Task: estimate the HSE06 ΔSCF on r2SCAN+rVV10 geometries result for an I atom (in H2ISi; bonded to Si, and to Ti of the surface) of reacted SiH2I2 (split into H2ISi (on O and Ti) and I (on Ti)) on clean anatase TiO₂(101) surface (areal coverage of 0.86 per square nanometer) (remark: not checked against measurements; other products may be lower).
Answer: I 3d5/2 core-electron binding energy shift (ΔCEBE) relative to I bound to Si in an isolated SiH₂I₂ molecule -0.97 eV

Q: What does r2SCAN ΔSCF on r2SCAN+rVV10 geometries give for an I atom (in a molecule with no bond to the surface; bonded to Hf; one of 4 alike) of intact adsorbed HfI4 on Ru(0001)-(1×1)-H with H in all fcc hollows (areal coverage of 0.99 per square nanometer) (remark: not checked against measurements; a charge-transfer final state, so the main line may lie higher)?
A: The I 3d5/2 binding energy shift relative to I bonded to Hf in gas-phase HfI₄ (work function of the adsorbate-free surface added) is -1.19 eV and the electronic relaxation part of the work-function-corrected iodine 3d5/2 XPS shift vs. I attached to Hf in HfI₄ vapour (Φ of the adsorbate-free surface added) is -1.30 eV.